First-principles data

Compound & Symmetry & Case & Method & Remark & Result & expt. \\
\hline
tetragonal Cu$_2$MgSnTe$_4$ & #121 & - & r2SCANh & - & volume 29.9 Å^3/atom & - \\
monoclinic Ba$_2$Ir$_3$O$_8$ & #12 & - & DFT-r2SCAN & - & magnetization M 0.00 μB/atom & - \\
Tl4As2S5 & Cm & - & r2SCAN+rVV10 & with spin-orbit coupling & energy relative to the most stable decomposition products 41 meV atom⁻¹ & - \\
TbPdSb2 & P4/nmm & - & DFT-r2SCAN & - & volume 23.5 Å^3/atom & - \\
rhombohedral Ba$_4$HfO$_6$ & #167 & - & r2SCANh & - & E$_{form}$ -3.13 eV atom⁻¹ & - \\
wurtzite CdTe & P63mc & neutral Cd vacancy, Cd-rich & r2SCAN+rVV10 & - & E$_f$ 2.73 eV & - \\
sillenite-type Bi$_{12}$TiO$_{20}$ & - & - & G0W0 from r2SCAN & - & bandgap calculated with G0W0 3.66 eV & band gap = 3.1 eV (sillenite, single crystal) \\
cubic Co$_2$TiGa(331) surface & #225 & - & DFT-r2SCAN & - & E$_{surf}$ 2.55 J m⁻² & - \\
monoclinic CdZn$_2$Te$_3$ & #9 & - & DFT-r2SCAN & - & r2SCAN high-frequency relative permittivity 7.76 & - \\
monoclinic Mg$_{31}$Ru$_{32}$SbP$_{32}$ & #8 & - & DFT-PBEsol & - & E$_{form}$ -0.65 eV atom⁻¹ & - \\
Lu2IrAg & Fm-3m & - & r2SCAN+rVV10 & - & mass per unit volume 13.69 g/cm³; energy relative to the most stable decomposition products 6 meV atom⁻¹; E$_{coh}$ 5.68 eV atom⁻¹; DOS at the Fermi level 0.50 per eV per atom & - \\
hexagonal W$_2$N & #194 & Cr at infinite dilution & DFT-PBEsol & - & Cr solution enthalpy -0.06 eV; volume change per Cr solute atom -3.7 Å³ & - \\